DFT results

formula; symmetry; system; functional; result
Ga2Au2Sr; P4/nmm, no. 129; under 2 GPa; DFT-r2SCAN; mean atomic volume 20.9 Å^3/atom
Zr4PdSi4; C2/m; -; DFT-HSE06; average DOS within approximately ±0.2 eV of the Fermi level 0.425 states/eV per atom